DFT results

We ran r²SCAN on Lu2Ni3B6 (space group Cmmm) and found that its volume dependence of the magnetic moment, ∂ln m/∂ln V is 12.3 and its bulk modulus is 202 GPa.
We ran r²SCAN on MoSn₄Zn (space group I4/mcm, no. 140) and found that its volume dependence of the magnetic moment, ∂ln m/∂ln V is 7.10 and its bulk modulus is 81.9 GPa.
We ran r²SCAN+rVV10 on C₄H₈CuN₂O₆ (space group P2₁/c, no. 14) and found that its volume dependence of the magnetic moment, ∂ln m/∂ln V is -0.03 and its bulk modulus is 17.0 GPa.
When MnO₈P₂Ti (space group R3, no. 146) is calculated with r²SCAN+U, the volume dependence of the magnetic moment, ∂ln m/∂ln V is 0.04 and the bulk modulus is 120 GPa.
When MgZn₆Zr₂ (space group P6/mmm, no. 191) is calculated with r²SCAN, the volume dependence of the magnetic moment, ∂ln m/∂ln V is 1.09 and the bulk modulus is 95.4 GPa.
We ran r²SCAN on Mn₃S₈V (space group P6₃mc, no. 186) and found that its volume dependence of the magnetic moment, ∂ln m/∂ln V is 0.80 and its bulk modulus is 62.5 GPa.
When AsBaCo₂Ge (space group I4mm, no. 107) is calculated with r²SCAN, the volume dependence of the magnetic moment, ∂ln m/∂ln V is 3.45 and the bulk modulus is 63.9 GPa.
We ran r²SCAN on MnPtRhZn (space group F-43m, no. 216) and found that its volume dependence of the magnetic moment, ∂ln m/∂ln V is 0.39 and its bulk modulus is 187 GPa.
We ran r²SCAN on Cr₄PdRh (space group F-43m, no. 216) and found that its volume dependence of the magnetic moment, ∂ln m/∂ln V is 1.99 and its bulk modulus is 117 GPa.
We ran r²SCAN on CoMn₂NZn (space group P4/mmm, no. 123) and found that its volume dependence of the magnetic moment, ∂ln m/∂ln V is 0.53 and its bulk modulus is 164 GPa.
We ran r²SCAN on Bi₃CuTi₂ (space group P-4m2, no. 115) and found that its volume dependence of the magnetic moment, ∂ln m/∂ln V is 3.32 and its bulk modulus is 84.8 GPa.
We ran r²SCAN on TiCr6P4 (space group P-6m2) and found that its volume dependence of the magnetic moment, ∂ln m/∂ln V is 3.61 and its bulk modulus is 140 GPa.
We ran r²SCAN on HfMgSc₃ (space group P2₁/m, no. 11) and found that its volume dependence of the magnetic moment, ∂ln m/∂ln V is 0.82 and its bulk modulus is 60.3 GPa.
We ran r²SCAN on As₂CoNiZr₄ (space group Pm, no. 6) and found that its volume dependence of the magnetic moment, ∂ln m/∂ln V is 3.20 and its bulk modulus is 144 GPa.
When Sc2ZrP2 (space group P4/mbm) is calculated with r²SCAN, the volume dependence of the magnetic moment, ∂ln m/∂ln V is 3.44 and the bulk modulus is 108 GPa.
We ran r²SCAN on AuMnNNi₂ (space group P4/mmm, no. 123) and found that its volume dependence of the magnetic moment, ∂ln m/∂ln V is 0.67 and its bulk modulus is 194 GPa.
We ran r²SCAN on La2FeAgN (space group P4/mmm) and found that its volume dependence of the magnetic moment, ∂ln m/∂ln V is 0.87 and its bulk modulus is 85.3 GPa.
We ran r²SCAN on Ca8In2Ga (space group C2/m) and found that its volume dependence of the magnetic moment, ∂ln m/∂ln V is 1.09 and its bulk modulus is 27.2 GPa.
We ran r²SCAN on Ba6CuAu (space group P-31c) and found that its volume dependence of the magnetic moment, ∂ln m/∂ln V is 0.23 and its bulk modulus is 12.4 GPa.
We ran r²SCAN on MnFe3Ga (space group P21/m) and found that its volume dependence of the magnetic moment, ∂ln m/∂ln V is 0.71 and its bulk modulus is 131 GPa.
We ran r²SCAN on Ta3MoS6 (space group P6322) and found that its volume dependence of the magnetic moment, ∂ln m/∂ln V is 1.40 and its bulk modulus is 117 GPa.
We ran r²SCAN on Mn3Ir5 (space group Cmmm) and found that its volume dependence of the magnetic moment, ∂ln m/∂ln V is 1.19 and its bulk modulus is 247 GPa.
We ran r²SCAN on Pt₆VY (space group P4/mmm, no. 123) and found that its volume dependence of the magnetic moment, ∂ln m/∂ln V is 1.96 and its bulk modulus is 214 GPa.
When CoPt₉Sc₂ (space group P4/mmm, no. 123) is calculated with r²SCAN, the volume dependence of the magnetic moment, ∂ln m/∂ln V is 0.43 and the bulk modulus is 226 GPa.
When Sc8Mg (space group Fmmm) is calculated with r²SCAN, the volume dependence of the magnetic moment, ∂ln m/∂ln V is 0.08 and the bulk modulus is 53.5 GPa.
When VNiP (space group Pnma) is calculated with r²SCAN, the volume dependence of the magnetic moment, ∂ln m/∂ln V is 4.11 and the bulk modulus is 181 GPa.
When Mn2Ni9Ga (space group P4/mmm) is calculated with r²SCAN, the volume dependence of the magnetic moment, ∂ln m/∂ln V is 0.77 and the bulk modulus is 191 GPa.
We ran r²SCAN on Ti4CoCu (space group P4/mmm) and found that its volume dependence of the magnetic moment, ∂ln m/∂ln V is 2.21 and its bulk modulus is 137 GPa.
We ran r²SCAN on MnNi₉Sc₂ (space group P4/mmm, no. 123) and found that its volume dependence of the magnetic moment, ∂ln m/∂ln V is 0.91 and its bulk modulus is 166 GPa.
We ran r²SCAN on C15 Fe₂Lu (space group Fd-3m, no. 227) and found that its volume dependence of the magnetic moment, ∂ln m/∂ln V is 0.92 and its bulk modulus is 103 GPa.
We ran r²SCAN on Co₅V (space group Cmmm, no. 65) and found that its volume dependence of the magnetic moment, ∂ln m/∂ln V is 1.19 and its bulk modulus is 186 GPa.
We ran r²SCAN on Ti3VIr2 (space group P-3m1) and found that its volume dependence of the magnetic moment, ∂ln m/∂ln V is 3.02 and its bulk modulus is 208 GPa.